First-principles data

diamond-cubic Ge, bismuth at a substitutional site paired with the hydrogen interstitial, at the measured lattice, charge 0, atom: Ge with 1 H at 1.59 Å, 3 Ge at 2.42 Å and 1 Bi at 3.02 Å, 1.6 Å from the defect by PBEsol ΔSCF on r2SCAN geometries (remark: such values missed their lab check; one k-point can split like atoms by about 0.3 eV) → binding-energy shift of the Ge 2p photoemission peak from its position in the defect-free material -0.18 eV
gas-phase reaction WOF4 + CH3SH → WO(CH3S)F3 + HF by ωB97X-D3(BJ) → length of the new tungsten–sulfur bond in the first reaction product 2.33 Å, W-S Mayer BO (bond formed, product 1) 1.20, q_W (Hirshfeld, product 1) 0.86 e, r(H–F) for the bond formed in the second product 0.93 Å, Mayer bond order (MBO) of the newly formed H–F bond in the second product 0.97
α-cristobalite SiO2(101) with 4.9 single silanols per nm², etch step (*O)SiF(CH3)2 + HCl(g) → *OH + SiClF(CH3)2(g) (HCl breaking the last Si-O back bond), 1.63 nm² cell by HSE06-D3(BJ)//r2SCAN+rVV10 with a ωB97M-V cluster correction (remark: not checked against measurements) → reactant adsorption energy (negative if bound) -0.39 eV, relative energy of the separated products (separated reactants = 0) 0.53 eV, reaction energy before product desorption (relative to isolated reactants) 0.01 eV, desorption energy of the gas-phase product 0.52 eV
the aqueous equilibrium [TiO(C2H3O2)(OH)3(H2O)]²⁻ + C2H4O2 ⇌ [TiO(C2H3O2)2(OH)2]²⁻ + 2 H2O, ligand, in any protonation state: acetate by ωB97M-V/SMD//B3LYP-D4 with 12 explicit outer waters plus a DLPNO-CCSD(T) correction found without them (remark: not checked against measurements, and ωB97M-V/SMD's mean absolute error on binding constants is 2.5 log units) → decimal logarithm of the equilibrium constant K at 25 °C 5.5
monoclinic ZrO2, lanthanum on the zirconium site paired with nitrogen on the oxygen site, charge +3, spin 1/2, on the O site with 3 Zr at a mean 2.09 Å, about C1 symmetry, nucleus: O with 4 Zr at 2.11 to 2.29 Å, 2.56 Å from the atom with the most spin by PBEsol on HSE06 geometries → ¹⁷O isotropic hyperfine coupling constant -9.13 MHz, anisotropic part b of the ¹⁷O hyperfine interaction (A∥ = a_iso + 2b) -3.28 MHz, oxygen-17 quadrupole coupling constant (QCC) -0.86 MHz, net unpaired spin inside the atomic Voronoi polyhedron 0.020 electrons
cubic AlAs, carbon on the arsenic site paired with the hydrogen interstitial, charge 0, C3v symmetry, local vibrational mode: the 4th highest of 9 by DFT (r2SCAN) → change in harmonic wavenumber upon deuteration at the defect's H site -9.4 1/cm, ν(H)/ν(D) (harmonic, H → D at the defect) 1.020, harmonic vibrational frequency shift on substituting ¹³C for the defect's ¹²C -10.1 1/cm
aqueous Ti-O scission with H3PO4 as the etching species (TiF3-OTi(OH)3 cluster for TiO2), with 3 more explicit water molecules and 1 mol dm⁻³ etchant, entering group attaches to the metal first, not the most favourable route found by r2SCAN-D4/SMD//B3LYP-D4 (remark: this method missed its lab check; the metal has fewer neighbors than in many solids, so may react far more easily than its film; the metal may hold too few waters; ωB97M-V's barriers on metals are below measured ones; forms with a further bridge, which can be much lower, were left out) → free energy of activation ΔG_act (25 °C, max. rise from reactants or any prior minimum) 57.0 kJ/mol
O_i near the a-ZrO2/a-Al2O3 interface, in amorphous ZrO2, 2.7 Å away from interface 1, relaxed coordination 1 × Al + 1 × O in charge state +2 and 3 × Al in charge state -2 by hybrid DFT (HSE06) (remark: one site in one model; the defect moves or rebonds away from this site; its depth differs with its charge) → net spin polarization N↑ − N↓ in charge state +1 1 μ_B, distance from the O atom to its nearest bonded neighbour, O, charge state +1 1.290 Å, IAO charge of the O atom, charge state +1 -0.20 e, maximum Hirshfeld spin moment on a single atom (O), charge state +1 0.45 μ_B